First-principles data

compound; system; theory; remark; length of the new Si-F bond in the product [Å]; length of the new N-H bond in the product [Å]
(0001) face of beta-Si3N4 carrying 6.0 NH2 and 6.0 NH groups per square nanometer; "etch step (*N)2(*NH)SiF + HF(g) + H2O(g) → (*N)2SiF2···*NH2 + H2O(g) (HF adding across the Si-N back bond (to *NH), with H2O as the proton's relay; biaxially strained by -2%), 1.44 nm² cell"; r²SCAN+rVV10; other bonds change too; 1.70; 1.04